Simulation summary

DFT (PBE) run on HGaO2 (#205) finished: energy relative to the Pmn21 structure = 101.8 meV/atom
DFT (PBEsol) run on CuAu-ordered GaAlN2 (P-4m2) finished: energy relative to the Pmn21 structure = 10.67 meV/atom
DFT (LDA) run on pyrite-type HInO2, started as P213 finished: energy relative to the Pmn21 structure = 28.35 meV/atom